First-principles data

cubic SrMnO3 by GGA-PBEsol (remark: not the ground state) → enthalpy of formation -2.4 eV per atom
GeYSb3Te7 (space group P3m1) by LDA (remark: doubtful: it includes the strain energy of another functional's geometry) → enthalpy of formation -0.4 eV per atom
Y4AgHg2Cd intermetallic (space group R-3m, #166) by MACE-MPA-0 (machine-learned potential) → enthalpy of formation -0.4 eV per atom
tantalum tungsten molybdenum sulfide (TaWMoS6) (space group P3m1, #156) by vdW-DF-cx (remark: doubtful: it includes the strain energy of another functional's geometry) → enthalpy of formation -1.2 eV per atom
thallium lead iron oxide (Tl2Pb2FeO6) (space group I4/mmm, #139) by vdW-DF-cx (remark: doubtful: it includes the strain energy of another functional's geometry) → enthalpy of formation -1.1 eV per atom
Zr4CN3 (space group Cmmm, #65) by GGA-PBEsol (remark: doubtful) → enthalpy of formation -1.7 eV per atom
ordered CdS0.2Te0.8 (space group R3m, #160) by LDA → enthalpy of formation -0.3 eV per atom
Al4SbPAs2 (space group Pm, #6) by PET-OMat-S (machine-learned potential) → enthalpy of formation -0.4 eV per atom
HfGeSi2Se8 (space group P3m1) by MACE-MPA-0 (machine-learned potential) → enthalpy of formation -0.1 eV per atom
hexagonal NiSe (space group P63/mmc) by SevenNet-0 (machine-learned potential) (remark: doubtful: it includes the strain energy of another functional's geometry) → enthalpy of formation -0.2 eV per atom; vs experimental value: NiSe (phase not stated): formation enthalpy = -14.7 kcal/mol, or -0.319 eV/atom (precipitated)
SnReS4 (space group P2/m) by MACE-MPA-0 (machine-learned potential) (remark: doubtful: it includes the strain energy of another functional's geometry) → enthalpy of formation -0.2 eV per atom
PbGeSi14 (space group P-4m2, #115) by PW91 (remark: doubtful: it includes the strain energy of another functional's geometry) → enthalpy of formation 0.1 eV per atom
Ni5Ge2Al3 (space group P4/mmm) by r²SCAN (remark: doubtful: it includes the strain energy of another functional's geometry) → enthalpy of formation -0.4 eV per atom
lanthanum palladium nickel oxide (La4PdNiO8) (space group C2/m, #12) by GGA-PBEsol (remark: not the ground state; doubtful: it includes the strain energy of another functional's geometry) → enthalpy of formation -2.6 eV per atom
SiO2 (space group I41/amd, #141) by MACE-MPA-0+D3(BJ) (machine-learned potential) → enthalpy of formation -2.8 eV per atom; vs experimental value: SiO2 (α-tridymite): formation enthalpy = -909.06 kJ/mol (298 K)
hafnium zirconium titanium nitride (HfZrTiN3) (space group P3m1, #156) by GGA-PBE (remark: doubtful: it includes the strain energy of another functional's geometry) → enthalpy of formation -1.7 eV per atom